Formula & Symmetry & experimental value & Functional & Result \\
\hline
elpasolite caesium silver indium chloride & - & - & GW (G0W0 from r2SCAN) & calculated band-gap energy 3.36 eV \\
orthorhombic MgAu$_{2}$(SO$_{4}$)$_{4}$ & Fdd2, No. 43 & - & r2SCAN meta-GGA & magnitude of the Au quadrupole coupling constant 75.1 MHz; highest zero-field quadrupole resonance frequency of the Au nuclei 41.6 MHz \\
C15 MgCu$_{2}$ & - & shear modulus = 36 GPa (Voigt average from measured stiffnesses), C11 = 123 GPa, C12 = 71.7 GPa & r2SCAN meta-GGA & isotropic shear modulus 41.0 GPa; aggregate Young's modulus 109 GPa; isotropic Poisson ratio ν 0.326; elastic constant C$_{11}$ 147 GPa; elastic constant C$_{12}$ 82.6 GPa; elastic constant C$_{13}$ 82.6 GPa \\
Hf2MnFe3 & P63/mmc & - & r2SCAN + SOC & orbital moment μ$_{L}$ of Hf for spins parallel to the c axis -0.047 μ_B; orbital moment μ$_{L}$ of Mn for spins parallel to the c axis -0.012 μ_B; local orbital moment on Hf for spin quantisation along the a axis -0.051 μ_B; local orbital moment on Mn for spin quantisation along the a axis -0.003 μ_B; local orbital moment on Fe for spin quantisation along the a axis 0.051 μ_B \\